Crystal & System & Functional & Remark & Result \\
\hline
the gas-phase addition W((CH3)3CN)2(N(CH3)2)2 + SiH2Cl2 → W(SiH2ClNC(CH3)3)((CH3)3CN)(N(CH3)2)2Cl & - & PW6B95-D3(BJ)//ωB97X-D3(BJ) & not checked against measurements & enthalpy of the singlet transition state relative to the separated reactants at 298 K 8.9 kJ/mol \\
Co(CH2CHCH2)(CO)3 + SiH(CH3)3 → CoH(CO)3 + Si(CH2CHCH2)(CH3)3 (gas-phase ligand exchange) & - & PBE0-D3(BJ)//ωB97X-D3(BJ) & not checked against measurements & enthalpy of the singlet transition state relative to the separated reactants at 298 K 129.6 kJ/mol \\
the gas-phase ligand exchange SiH2I2 + SiCl(CH3)3 → SiH2ClI + SiI(CH3)3 & - & CCSD(T)//ωB97X-D3(BJ) & not checked against measurements; its basis overbinds saddles with such heavy atoms, so the barrier is probably too low & enthalpy of the singlet transition state relative to the separated reactants at 298 K 171.3 kJ/mol \\
gas-phase oxidative addition Cu(hfac) + N2H4 → Cu(hfac)(NH2)2 & hfac: hexafluoroacetylacetonate & PBE0-D3(BJ)//ωB97X-D3(BJ) & the same calculation in ωB97M-V missed its lab check on activation energies; spin-contaminated & enthalpy of the singlet transition state relative to the separated reactants at 298 K 16.3 kJ/mol \\
WO2Cl2 + SiH2Cl2 → WH(O)2Cl + SiHCl3 (gas-phase ligand exchange) & - & PBE0-D3(BJ)//ωB97X-D3(BJ) & not checked against measurements & enthalpy of the singlet transition state relative to the separated reactants at 298 K 92.4 kJ/mol \\
the gas-phase reaction MoCp2 + SiH(OSiH3)3 → MoH(Si(OSiH3)3)Cp2 & second reactant: a molecular model of a hydride; surface modeled: silica & PBE0-D3(BJ)//ωB97X-D3(BJ) & not checked against measurements & transition-state enthalpy relative to the separated reactants at 298 K for the triplet pathway 9.5 kJ/mol \\
the gas-phase protolysis WO2Cl2 + CH3SH → WO2(CH3S)Cl + HCl & - & r2SCAN-D4//ωB97X-D3(BJ) & the same calculation in ωB97M-V missed its lab check on activation energies & enthalpy of the singlet transition state relative to the separated reactants at 298 K 38.0 kJ/mol \\
ZrCl4 + GeH4 → ZrHCl3 + GeH3Cl (gas-phase ligand exchange) & - & PBE0-D3(BJ)//ωB97X-D3(BJ) & not checked against measurements; the saddle lies below the separated products & enthalpy of the singlet transition state relative to the separated reactants at 298 K 130.8 kJ/mol \\
gas-phase reaction CH2CHNCCH2 → CH2CNH + C2H2 & - & ωB97M(2)//PBE0-D3(BJ) & the same calculation in ωB97M-V missed its lab check on main-group barriers & activation enthalpy at 298 K (one step) 364.5 kJ/mol \\
addition RuOF4(g) + H2S(g) → Ru(OH)(SH)F4(g) & - & r2SCAN-D4//ωB97X-D3(BJ) & not checked against measurements; spin-contaminated; a far lower saddle may exist & transition-state enthalpy relative to the separated reactants at 298 K for the triplet pathway 50.3 kJ/mol \\
gas-phase proton-transfer reaction Nb(OH)2F3 + H2O → Nb(OH)3F2 + HF & - & CCSD(T)//ωB97X-D3(BJ) & the same calculation in ωB97M-V missed its lab check on activation energies; the saddle lies below the separated products; a lower saddle may exist; its basis overbinds saddles with such heavy atoms, so the barrier is probably too low & enthalpy of the singlet transition state relative to the separated reactants at 298 K 4.0 kJ/mol \\
InF3 + SiH(CH3)3 → InHF2 + SiF(CH3)3 (gas-phase ligand exchange) & - & CCSD(T)//ωB97X-D3(BJ) & not checked against measurements; its basis overbinds saddles with such heavy atoms, so the barrier is probably too low & enthalpy of the singlet transition state relative to the separated reactants at 298 K -28.4 kJ/mol \\